With HSE06, we obtain for Y2S3 (space group Fddd) (on the lattice of Sc2S3) a calculated bandgap energy of 1.85 eV. Experimentally, unstrained Y2S3 (monoclinic, P21/m) has a band gap of 2.58 eV.
With PBEsol, we obtain for ZrFeCo₄ (space group F-43m) a calculated bandgap energy of 0.00 eV.
With HSEsol, we obtain for Co₃Pd (space group P-6m2) (ferromagnetic) a calculated bandgap energy of 0.00 eV.
With WC, we obtain for L10 CoPt (space group P4/mmm) (+2.25% shear, axes [100] and [001]) a calculated bandgap energy of 0.00 eV. Experimentally, unstrained CoPt (phase not stated) has a band gap of 0 eV (metallic, no gap).
Calculations on Tl2SbBi (space group P-4m2) with r²SCAN yield a calculated bandgap energy of 0.00 eV.
Calculations on ScMn₂ (space group Fd-3m) (using the ScOs₂ cell parameters) with HISS yield a calculated bandgap energy of 0.00 eV.
With HSE06, we obtain for La₂NiSb (space group Pnma) (-1% uniaxial strain parallel to [001]) a calculated bandgap energy of 0.00 eV.
With r2SCAN+D3(BJ), we obtain for AuAgBr5 (space group C2/m) (+0.8% biaxial strain in the (100) plane) a calculated bandgap energy of 0.00 eV.
Calculations on Hf3ZrS5Se3 (space group P3m1) with HSE06+D3(BJ) yield a calculated bandgap energy of 0.77 eV.
With WC, we obtain for MnPtS₂ (space group R-3m) a calculated bandgap energy of 0.00 eV.
Calculations on Ti₄Mn₂Ir₄NiPtAl₄ (space group I-42m) with HSE06 yield a calculated bandgap energy of 0.00 eV.
With TASK, we obtain for ScBN₂ (space group R3m) a calculated bandgap energy of 3.48 eV.
Calculations on Mg₂YSbO₆ (space group R3) with HSE06 yield a calculated bandgap energy of 5.36 eV.
Calculations on Cu₂MgSiSSe₃ (space group Cm) (using the Cu₂MnSiSSe₃ cell parameters) with HSE06 yield a calculated bandgap energy of 2.29 eV.
Calculations on Na₂HfF₆ (space group Immm) with r2SCANh yield a calculated bandgap energy of 8.22 eV.
Calculations on Pt₂Si₃ (space group P6₃/mmc) (-0.5% uniaxial strain parallel to [11-20]) with AM05 yield a calculated bandgap energy of 0.00 eV.
Calculations on H4MnSb3NS6 (space group R3) with PBEsol+DMFT yield a calculated bandgap energy of 2.09 eV.
Calculations on Bi₂O₂Te (space group I4/mmm) (-0.5% uniaxial strain parallel to [110]) with MN12-SX yield a calculated bandgap energy of 0.56 eV.
With HSE06, we obtain for ZrTa₃ (space group Fm-3m) (using the TiTa₃ cell parameters) a calculated bandgap energy of 0.00 eV.
With HISS, we obtain for Nb3Pt (space group Pm-3n) (on the lattice of Hf3Pt) a calculated bandgap energy of 0.00 eV. Measurements on unstrained Nb3Pt (A15, Pm-3n) find a band gap of 0 eV (a metal, no gap).
With HSE06+D3(BJ), we obtain for Ti3Se4Te2 (space group P-6m2) (on the lattice of Mo3Se4Te2) a calculated bandgap energy of 0.00 eV.
Calculations on Mg2Hg4SSe5 (space group P3m1) (-3% biaxial strain in the (0001) plane) with HSE06 yield a calculated bandgap energy of 0.39 eV.
With HSE06, we obtain for Ti₅Al₂C₃ (space group R-3m) (+1% uniaxial strain parallel to [11-20]) a calculated bandgap energy of 0.00 eV.
Calculations on MgAl₂Se₂Te₂ (space group C2) with HSE03 yield a calculated bandgap energy of 2.58 eV.
With vdW-DF2, we obtain for PtInSi (space group P4/nmm) (+0.75% uniaxial strain parallel to [110]) a calculated bandgap energy of 0.00 eV.
Calculations on Zr2TiBi (space group Cmcm) (-2.25% uniaxial strain along [001], other dimensions held) with PBEsol yield a calculated bandgap energy of 0.00 eV.
With MN12-SX, we obtain for CsLi₂Cl₃ (space group P-4m2) a calculated bandgap energy of 6.28 eV.
Calculations on MnPdP (space group Pmmn) (parallel spin alignment) with HSE06 yield a calculated bandgap energy of 0.00 eV.
With HSE12s, we obtain for Sr6In2O (space group Fm-3m) (-0.5% uniaxial strain along [111]) a calculated bandgap energy of 0.00 eV.
With HSE06, we obtain for Cd₄Sn₂SeTe₅ (space group P3m1) (using the Pb₄Sn₂SeTe₅ cell parameters) a calculated bandgap energy of 0.00 eV.
Calculations on Ba₂Au₂Zn (space group C2/m) (+0.8% biaxial strain parallel to (001)) with HSE03 yield a calculated bandgap energy of 0.00 eV.
Calculations on Sc₂Cu₉Ga (space group P4/mmm) (using the Sc₂Co₉Ga cell parameters) with HISS yield a calculated bandgap energy of 0.00 eV.